When CsAu3 (space group R-3) is calculated with r²SCAN, from the optical spectrum, the Drude plasma energy ħω_p is 4.13 eV.

We ran PBE, from the optical spectrum on Cs2AuC6 (space group P-3m1) (wavelength: 633, thickness: 10) and found that its Drude plasma energy ħω_p is 3.28 eV.

We ran r²SCAN, from the optical spectrum on LiHfCu4 (space group F-43m) and found that its Drude plasma energy ħω_p is 4.37 eV.

We ran r²SCAN, from the optical spectrum on SrGaC3 (space group P6/mmm) and found that its Drude plasma energy ħω_p is 3.83 eV.

When MgAl3Ge (space group P4/nmm) is calculated with r²SCAN, from the optical spectrum, the Drude plasma energy ħω_p is 6.91 eV.

We ran PBEsol, from the optical spectrum on Ca4Pt3 (space group P4/mmm) (wavelength: 633, thickness: 10) and found that its Drude plasma energy ħω_p is 2.73 eV.

We ran r²SCAN, from the optical spectrum on Pd2TeSe6 (space group R-3) (wavelength: 633, thickness: 10) and found that its Drude plasma energy ħω_p is 5.10 eV.

We ran r²SCAN, from the optical spectrum on CaMgCd (space group Pnma) and found that its Drude plasma energy ħω_p is 4.43 eV.

We ran r²SCAN, from the optical spectrum on Hf2S (space group P63/mmc) and found that its Drude plasma energy ħω_p is 3.63 eV.

We ran r²SCAN, from the optical spectrum on ZrMoTc2 (space group Fm-3m) and found that its Drude plasma energy ħω_p is 4.10 eV.

When Ra2Pt (space group R-3m) (wavelength: 633, thickness: 10) is calculated with r²SCAN, from the optical spectrum, the Drude plasma energy ħω_p is 2.66 eV.

We ran r²SCAN+rVV10, from the optical spectrum on CsCu2S2 (space group Imm2) and found that its Drude plasma energy ħω_p is 1.82 eV.

When LiZrRuRh (space group F-43m) is calculated with r²SCAN+rVV10, from the optical spectrum, the Drude plasma energy ħω_p is 5.42 eV.

When Nb6Mo2C7 (space group P4_332) is calculated with r²SCAN, from the optical spectrum, the Drude plasma energy ħω_p is 3.33 eV.

We ran PBEsol, from the optical spectrum on Sc2B (space group R-3m) (wavelength: 633, thickness: 10) and found that its Drude plasma energy ħω_p is 3.36 eV.

We ran r²SCAN, from the optical spectrum on Zn8BN (space group P3m1) and found that its Drude plasma energy ħω_p is 6.35 eV.

When Pd6SnTe2 (space group I4mm) is calculated with r²SCAN, from the optical spectrum, the Drude plasma energy ħω_p is 3.46 eV.

We ran PBEsol, from the optical spectrum on SrPd2Ga (space group R-3m) (wavelength: 800, thickness: 10) and found that its Drude plasma energy ħω_p is 5.85 eV.

When CaMg6B2 (space group P3m1) (wavelength: 800, thickness: 10) is calculated with PBEsol, from the optical spectrum, the Drude plasma energy ħω_p is 4.69 eV.

When BaNi2Te2 (space group I4/mmm) is calculated with r²SCAN, from the optical spectrum, the Drude plasma energy ħω_p is 3.69 eV.

When BaTl2 (space group P63/mmc) is calculated with r²SCAN+rVV10, from the optical spectrum, the Drude plasma energy ħω_p is 1.83 eV.

We ran r²SCAN+rVV10, from the optical spectrum on Ca3Au4P4 (space group P-3m1) and found that its Drude plasma energy ħω_p is 3.80 eV.

We ran r²SCAN+rVV10, from the optical spectrum on Sc2RhBr2 (space group P-3m1) and found that its Drude plasma energy ħω_p is 2.20 eV.

We ran r²SCAN+rVV10, from the optical spectrum on AcGaO (space group Cmcm) and found that its Drude plasma energy ħω_p is 3.88 eV.